Simulation summary

intermetallic Sc2HfCu, (110)-oriented film, ca. 9 Å thick, in the ordered crystal's own setting, outermost Cu sites occupied by Ag by HISS → density of states within about 0.2 eV of the Fermi level 0.841 states/eV per atom
intermetallic VCr, (010)-oriented film, approx. thickness: 10 Å, orientation: {110} (parent cubic basis), substitution: Fe for outermost Cr by GGA-PBEsol → density of states within about 0.2 eV of the Fermi level 0.922 states/eV per atom